First-principles data

[r²SCAN] SrPdSnSi2 (space group I4mm): absorption of a small sphere in water (400 to 700 nm) = 14 μm²/μm³, absorption of a small sphere in water (700 to 1350 nm) = 6.2 μm²/μm³
[r²SCAN] Ba2PtAuZn6 (space group Fm-3m): permittivity at 633 nm (ε1) = 14, permittivity at 633 nm (ε2) = 18
[r²SCAN] tetragonal Ca2Pd3P4 (space group I4/mmm, No. 139): formation energy = -0.8 eV/atom
[r²SCAN] monoclinic Na2MgHf2S6 (space group C2/m, No. 12): mean electron effective mass = 0.73 m_e
[r²SCAN] La2Ni2GeSi (space group P-6m2): calculated band gap = 0.0 eV
[r²SCAN] rhombohedral LiPuSe2 (space group R-3m, No. 166): sizes of spin moments (with spin-orbit coupling, Pu) = 4.64 μB, net spin moment (with spin-orbit coupling) = 4.85 μB per formula unit
[r²SCAN] tetragonal LaRhPtGa2 (space group P4/nmm, No. 129): electrons per atom (filled shells, La 5d) = 2.0, band centre from the Fermi level (filled shells, La 5d) = -2.83 eV, electrons per atom (filled shells, La 4f) = 0.2, band centre from the Fermi level (filled shells, La 4f) = -1.98 eV, electrons per atom (filled shells, Rh 4d) = 8.4, band centre from the Fermi level (filled shells, Rh 4d) = -2.56 eV
[r²SCAN] tetragonal Sc4Rh5Al (space group P4/mmm, No. 123): wavelength (dip in reflectance) = 420 nm, reflectance (dip in reflectance) = 30 %
[r²SCAN] rhombohedral Sc4Pt2AuZn (space group R-3m, No. 166): states at Fermi level with spin-orbit coupling = 0.63 per eV per atom
[r²SCAN] Y3Mg3IrCuGa (space group P-6): absorption of a small sphere in water (400 to 700 nm) = 19 μm²/μm³, absorption of a small sphere in water (700 to 1350 nm) = 5.6 μm²/μm³
[r²SCAN] Cu5Zn2Al2 (space group C2/m): unscreened plasma energy of free electrons = 7.84 eV, least unscreened plasma energy over polarisations = 6.78 eV, lowest plasmon = 15.23 eV, plasmonic quality −ε1/ε2 at 633 nm = 0.45, sunlight absorbed by an opaque piece = 28 %, daylight through a 10 nm film = 24 %
[r2SCAN+rVV10] RbKFe2P2 (space group P4mm): mean Bader charge (Rb) = 0.61 e, mean Bader charge (K) = 0.51 e, mean Bader charge (Fe) = 0.58 e, mean Bader charge (P) = -1.14 e